Computed values

formula, space group, case, functional, remark, vertical optical transition energy for electron ionization at q = -1 [eV], vertical photoluminescence energy for hole capture at charge -1 [eV], optical ionization energy (vertical) for hole detrapping from charge 0 [eV]
quartz (SiO2), P3221, "Fe in an interstitial position, total spin moment of 4 μB in the 0 charge state and 3 μB in the -1 charge state", DFT (r2SCAN), the spin is unsure; such energies were too low in their lab check, 2.65, 3.96, 6.57